formula, case, functional, remark, result
initially clean RuAl(110) after adsorption of 23.9 O atoms per nm², 1.00 nm² supercell, r2SCAN+rVV10, "a rebuilt layer, which a real surface needn't reach; r2SCAN+rVV10's magnetism here may be an artefact", "q_O from Bader charge analysis, averaged over added O with 3 Al in the first coordination shell -1.70 e; mean O-Al bond distance for added O coordinated to 3 Al 1.855 angstrom"
"initially bare Al(111), after adsorbing 10.9 O per nm²", 0.83 nm² cell, r2SCAN+rVV10, -, "Bader charge averaged over added oxygen atoms that occupy fcc hollow sites and bind 3 Al each -1.79 e; average d(O–Al) (added O at fcc site, bound to 3 Al) 1.799 angstrom"
"hydroxylated α-quartz SiO₂(0001) with 9.7 geminal silanols per nm², after adsorption of 2.8 HCl per nm²", 1.44 nm² supercell, r2SCAN+rVV10, -, "q_H from Bader charge analysis, averaged over added H with 1 Cl in the first coordination shell 0.42 e; mean H-Cl bond distance for added H coordinated to 1 Cl 1.331 angstrom"
initially clean α-Al₂O₃(0001) surface after adsorption of 2.9 HBr molecules per nm², 1.37 nm² supercell, r2SCAN+rVV10, -, "q_H from Bader charge analysis, averaged over added H with 1 O in the first coordination shell 0.63 e; mean H-O bond distance for added H coordinated to 1 O 0.973 angstrom"
"partially Cl-substituted Si(111):H (one H per top Si atom, 0.9 H nm⁻² exchanged for Cl)", 1.15 nm² supercell, r2SCAN+rVV10, -, "q_Cl from Bader charge analysis, averaged over added Cl with 1 Si in the first coordination shell -0.78 e; mean Cl-Si bond distance for added Cl coordinated to 1 Si 2.089 angstrom"
"initially bare β-Si3N4(10-10), after replacing 2 N by 3 O at 2.3 places per nm²", 1.32 nm² cell, r2SCAN+rVV10, "a rebuilt layer, which a real surface needn't reach", "q_O from Bader charge analysis, averaged over added O with 2 Si in the first coordination shell -1.66 e; mean O-Si bond distance for added O coordinated to 2 Si 1.671 angstrom"
"Ir(111) surface carrying 5.2 adsorbed iodine atoms per nm², with no termination before adsorption", 0.76 nm² supercell, r2SCAN+rVV10, -, "Bader charge averaged over added iodine atoms that occupy fcc hollow sites and bind 3 Ir each -0.06 e; average d(I–Ir) (added I at fcc site, bound to 3 Ir) 2.749 angstrom"
"initially bare InP(110), after adsorbing 2.0 HCl per nm²", 1.47 nm² cell, r2SCAN+rVV10, -, "q_Cl from Bader charge analysis, averaged over added Cl with 1 In in the first coordination shell -0.63 e; mean Cl-In bond distance for added Cl coordinated to 1 In 2.381 angstrom"
"initially bare Si0.5Ge0.5(100), with buckled dimers (p(2×2)), after adsorbing 3.3 HCl per nm²", 1.23 nm² supercell, r2SCAN+rVV10, one random arrangement of the alloy, "q_H from Bader charge analysis, averaged over added H with 1 Ge in the first coordination shell -0.27 e; mean H-Ge bond distance for added H coordinated to 1 Ge 1.532 angstrom"
OH-terminated a-HfO₂ (6.7 OH/nm² before exposure) after taking up 5.0 HCl/nm², 1.20 nm² supercell, r2SCAN+rVV10, "a rebuilt layer, which a real surface needn't reach; one patch of a glass that a learned potential made", "q_Cl from Bader charge analysis, averaged over added Cl with 1 Hf in the first coordination shell -0.71 e; mean Cl-Hf bond distance for added Cl coordinated to 1 Hf 2.710 angstrom"
GaN(0001) after 3.8 HF per nm² adsorb on a surface having three Ga–OH and one Ga–H₂O per four top-layer Ga atoms, 1.05 nm² supercell, r2SCAN+rVV10, "a rebuilt layer, which a real surface needn't reach; the polar slab has an unscreened field; the starting surface has a lower form", "q_F from Bader charge analysis, averaged over added F with 1 Ga in the first coordination shell -0.77 e; mean F-Ga bond distance for added F coordinated to 1 Ga 1.821 angstrom"
"initially bare NiAl(110), after adsorbing 4.3 F per nm²", 0.92 nm² cell, r2SCAN+rVV10, "a rebuilt layer, which a real surface needn't reach", "q_F from Bader charge analysis, averaged over added F with 2 Al in the first coordination shell -0.95 e; mean F-Al bond distance for added F coordinated to 2 Al 1.828 angstrom"
initially clean TiN(100) after adsorption of 1.4 Br atoms per nm², 0.71 nm² supercell, r2SCAN+rVV10, -, "q_Br from Bader charge analysis, averaged over added Br with 1 Ti in the first coordination shell -0.68 e; mean Br-Ti bond distance for added Br coordinated to 1 Ti 2.512 angstrom"
"fluorinated (110) surface of rutile SnO₂ bearing 4.7 terminal and 4.7 bridging F atoms per nm², following uptake of 3.1 HF molecules per nm²", 1.29 nm² supercell, r2SCAN+rVV10, "a rebuilt layer, which a real surface needn't reach; sensitive to the slab's thickness", "q_H from Bader charge analysis, averaged over added H with 1 O in the first coordination shell 0.65 e; mean H-O bond distance for added H coordinated to 1 O 0.987 angstrom"
wurtzite ZnO(101̄0) (initially clean) at a coverage of 3.0 HF/nm², 1.34 nm² supercell, r2SCAN+rVV10, -, "q_F from Bader charge analysis, averaged over added F with 1 Zn in the first coordination shell -0.76 e; mean F-Zn bond distance for added F coordinated to 1 Zn 1.862 angstrom"
initially bare amorphous InGaZnO₄ surface at an adsorbed HCl coverage of 0.9 nm⁻², 1.16 nm² supercell, r2SCAN+rVV10, one patch of a glass that a learned potential made, "q_Cl from Bader charge analysis, averaged over added Cl with 2 Zn in the first coordination shell -0.63 e; mean Cl-Zn bond distance for added Cl coordinated to 2 Zn 2.349 angstrom"
"initially bare bixbyite Y2O3(111), after adsorbing 0.5 HF per nm²", 1.94 nm² cell, r2SCAN+rVV10, -, "q_H from Bader charge analysis, averaged over added H with 1 O in the first coordination shell 0.57 e; mean H-O bond distance for added H coordinated to 1 O 0.962 angstrom"
"Ni(110) surface carrying 2.9 adsorbed hydrogen atoms per nm², with no termination before adsorption", 0.68 nm² supercell, r2SCAN+rVV10, its electronic state is in doubt, "q_H from Bader charge analysis, averaged over added H with 3 Ni in the first coordination shell -0.30 e; mean H-Ni bond distance for added H coordinated to 3 Ni 1.693 angstrom"
"HF-adsorbed β-Ga₂O₃(010) (rearranged, initially clean, 7.3 molecules/nm²)", 1.37 nm² supercell, r2SCAN+rVV10, "a rebuilt layer, which a real surface needn't reach", "q_F from Bader charge analysis, averaged over added F with 1 Ga in the first coordination shell -0.75 e; mean F-Ga bond distance for added F coordinated to 1 Ga 1.796 angstrom"
initially clean AlN(101̄0) after adsorption of 6.5 Cl atoms per nm², 0.93 nm² supercell, r2SCAN+rVV10, "a rebuilt layer, which a real surface needn't reach", "q_Cl from Bader charge analysis, averaged over added Cl with 1 Al in the first coordination shell -0.83 e; mean Cl-Al bond distance for added Cl coordinated to 1 Al 2.136 angstrom"
"a rearranged form of fluorinated monoclinic ZrO2(-111), with F, after replacing 0.8 O per nm² by 2 F each", 1.33 nm² cell, r2SCAN+rVV10, "a rebuilt layer, which a real surface needn't reach", "q_F from Bader charge analysis, averaged over added F with 2 Zr in the first coordination shell -0.75 e; mean F-Zr bond distance for added F coordinated to 2 Zr 2.123 angstrom"
"W(110) surface carrying 1.2 adsorbed fluorine atoms per nm², with no termination before adsorption", 0.85 nm² supercell, r2SCAN+rVV10, -, "q_F from Bader charge analysis, averaged over added F with 2 W in the first coordination shell -0.73 e; mean F-W bond distance for added F coordinated to 2 W 2.125 angstrom"
"Pt(110) surface carrying 1.1 adsorbed chlorine atoms per nm², with no termination before adsorption", 0.87 nm² supercell, r2SCAN+rVV10, its electronic state is in doubt; r2SCAN+rVV10's magnetism here may be an artefact, "q_Cl from Bader charge analysis, averaged over added Cl with 2 Pt in the first coordination shell -0.34 e; mean Cl-Pt bond distance for added Cl coordinated to 2 Pt 2.374 angstrom"
hydroxylated bixbyite In₂O₃(111) slab with 3.4 OH_br per nm² plus 2.3 adsorbed HF per nm², 1.78 nm² supercell, r2SCAN+rVV10, "a rebuilt layer, which a real surface needn't reach", "q_F from Bader charge analysis, averaged over added F with 1 In in the first coordination shell -0.78 e; mean F-In bond distance for added F coordinated to 1 In 2.049 angstrom"